Calculated properties

r2SCAN+rVV10 gives a single Re adatom on the Cu(100) surface (remark: this method missed its lab check on metal adatoms; functionals disagree on its spin) an adsorption energy referenced to the isolated gas-phase atom (negative if bound) of -3.562 eV.
HSE06+D3(BJ)//r2SCAN+rVV10 predicts that an Os monomer on bare InAs(110) (remark: the same calculation in r2SCAN+rVV10 missed its lab check on metal adatoms; the adatom is metastable, as it's lower once it enters or rearranges the surface) has an adsorption energy referenced to the isolated gas-phase atom (negative if bound) of -3.014 eV.
r2SCAN+rVV10 gives a single Mg adatom on W(100) (remark: this method missed its lab check on metal adatoms; the program warned about an electronic state; the slab's magnetism may be an artefact) an adsorption energy referenced to the isolated gas-phase atom (negative if bound) of -2.662 eV.
r2SCAN+rVV10 gives a single Cu adatom on one layer of pseudomorphic Cu on Pt(111) (remark: this method missed its lab check on metal adatoms; the program warned about an electronic state; the added element's arrangement is assumed) an adsorption energy referenced to the isolated gas-phase atom (negative if bound) of -3.329 eV.
RPBE predicts that a single Al adatom on Au(100) (remark: the same calculation in r2SCAN+rVV10 missed its lab check on metal adatoms) has an adsorption energy referenced to the isolated gas-phase atom (negative if bound) of -3.757 eV.
r2SCAN+rVV10 predicts that a single F adatom on Rh(100) (remark: not checked against measurements; the program warned about an electronic state) has an adsorption energy referenced to the isolated gas-phase atom (negative if bound) of -3.987 eV.
r2SCAN+rVV10 predicts that a single Pb adatom on bare tetragonal W2N(001), of the β-Mo2N type (remark: this method missed its lab check on metal adatoms; the slab's magnetism may be an artefact; the surface is metastable, as it has a lower form) has an adsorption energy referenced to the isolated gas-phase atom (negative if bound) of -4.348 eV.
PBEsol predicts that an isolated Pb adatom on Cl-terminated Si(100)-(2×1) (one Cl per dimer atom) (remark: the same calculation in r2SCAN+rVV10 missed its lab check on metal adatoms; the adatom is metastable, as it's lower once it enters or rearranges the surface) has an adsorption energy referenced to the isolated gas-phase atom (negative if bound) of -1.946 eV.
rev-vdW-DF2 predicts that a single Ni adatom on monolayer h-BN under 1.5% of biaxial tension (remark: the same calculation in r2SCAN+rVV10 missed its lab check on metal adatoms; the program warned about an electronic state) has an adsorption energy referenced to the isolated gas-phase atom (negative if bound) of -1.239 eV.
r2SCAN+rVV10 predicts that a single W atom adsorbed on the Ta(110) surface at a biaxial tensile strain of 3% (remark: this method missed its lab check on metal adatoms; the program warned about an electronic state) has an adsorption energy referenced to the isolated gas-phase atom (negative if bound) of -6.599 eV.
rev-vdW-DF2 predicts that In adatom/4H-SiC(0001):H (one H on each outermost Si) (remark: the same calculation in r2SCAN+rVV10 missed its lab check on metal adatoms) has an adsorption energy referenced to the isolated gas-phase atom (negative if bound) of -0.413 eV.
RPBE predicts that a single S adatom on the Pd(111) surface (remark: not checked against measurements; the slab's magnetism may be an artefact) has an adsorption energy referenced to the isolated gas-phase atom (negative if bound) of -4.550 eV.
rev-vdW-DF2 predicts that a single Bi_ad on clean NiSi(010) (standard Pnma setting, b shorter than a and c) (remark: the same calculation in r2SCAN+rVV10 missed its lab check on metal adatoms; the thin slab distorts; the surface is metastable, as it has a lower form) has an adsorption energy referenced to the isolated gas-phase atom (negative if bound) of -3.635 eV.
r2SCAN+rVV10 gives a single Mn adatom on the Al(100) surface (remark: this method missed its lab check on metal adatoms) an adsorption energy referenced to the isolated gas-phase atom (negative if bound) of -2.669 eV.
r2SCAN+rVV10 predicts that a single Au adatom on the Mo(100) surface (remark: this method missed its lab check on metal adatoms; the slab's magnetism may be an artefact) has an adsorption energy referenced to the isolated gas-phase atom (negative if bound) of -4.529 eV.
r2SCAN+rVV10 gives a single B atom adsorbed on clean WC(0001) with W as the outermost layer (remark: not checked against measurements) an adsorption energy referenced to the isolated gas-phase atom (negative if bound) of -5.453 eV.